Simulation summary

Compound  Symmetry  System  Method  Remark  Result
dried amorphous SiO2, with strained, exposed Si and 1.4 free OH per nm²  -  reaction O-H* + Ru(tmm)(CO)3 → O-Ru(CO)3(tmm·H)* (Ru(tmm)(CO)3 = tricarbonyl(trimethylenemethane)ruthenium) at a full inhibitor layer of aniline (bound by aniline → C6H6N* + H*; 1.4 per nm²), less one molecule per cell,, 1.45 nm² cell, gas at 10 Pa  transition-state theory on HSE06-D3(BJ)//r²SCAN+rVV10  not checked against measurements; one patch of a glass that a learned potential made; the slab has a lower form; with estimated vibrations  kB T² d ln k/dT for the reaction from the adsorbed state at 250 °C 1.09 eV; log10 of the surface reaction rate constant relative to the adsorbed state, k in s⁻¹, T = 250 °C 2.0; log10 of the reverse rate constant in s⁻¹ at 250 °C 0.7; base-10 logarithm of the per-site forward rate in s⁻¹ at 250 °C, assuming no reverse reaction -5.5
reaction (MeCp)* → cyclo[C(CH2)CHCHCHCH]* + H* on Ru(0001)  -  -  harmonic transition-state theory on RPBE//rev-vdW-DF2  -  log10 of the forward rate coefficient in s⁻¹ at 200 °C 10.2; log10 of the forward rate coefficient in s⁻¹ at 300 °C 10.7; log10 of the forward rate coefficient in s⁻¹ at 400 °C 11.0; base-10 logarithm of the per-site reverse rate constant in s⁻¹ at 300 °C and unit coverages 6.9
InGaZnO4  P2/m  Sb on Ga's site, Ga and Zn ordered in rows, charge +1, spin 1/2, about Cs symmetry  r²SCAN on HSE06 geometries  this charge is never the stable one  total gallium spin population 0.04 electrons; total indium spin population 0.02 electrons; total oxygen spin population 0.62 electrons; total antimony spin population 0.28 electrons; total zinc spin population 0.04 electrons
gas-phase dissociative ionization e⁻ + AsH2(iPr) → AsH2 + iPr⁺ + 2 e⁻  -  -  B2GP-PLYP-D3(BJ)//ωB97X-D3(BJ)  not checked against measurements  thermochemical threshold at 0 K 9.75 eV
polar orthorhombic (Pca21) ZrO2 with Ce on 6.25% of the cation sites, with the dopants filling adjacent cation planes in turn, normal to the polar phase's b axis  -  stress-free, Zr30Ce2O64 cell  HSE06  not checked against measurements  calculated electronic band gap (counting any defect levels) 4.1 eV
Ni2Si (dinickel silicide)  Pnma, No. 62  random distribution of nickel vacancies, c = 12.0/100 per lattice site, or 18% relative to Ni sites only  r²SCAN on PBEsol geometries  -  N(EF) 0.42 states/(eV atom)
gas-phase reaction Zr(OMe)3(OiPr) → Zr(OMe)2(OiPr) + OMe  -  -  a collision-limit estimate on ωB97M(2)//PBE0-D3(BJ)  not checked against measurements  log10 of an upper bound on the high-pressure rate constant in s⁻¹ at 200 °C -32.0; log10 of an upper bound on the high-pressure rate constant in s⁻¹ at 300 °C -22.9; log10 of an upper bound on the high-pressure rate constant in s⁻¹ at 400 °C -16.5
tetragonal PbTiO3  P4mm  W on Pb's site  r2SCAN  -  tungsten Bader net charge at a total defect charge of +4 3.16 e; tungsten Bader net charge at a total defect charge of +3 2.86 e; tungsten Bader net charge at a total defect charge of +2 2.41 e